{"formula": "orthorhombic Sc₄Sb₃Se", "sg": "Cmmm, No. 65", "xc": "r2SCAN meta-GGA", "remark": "−0.85 eV on another face", "r²SCAN adsorption energy of NH₂ [eV]": -0.33}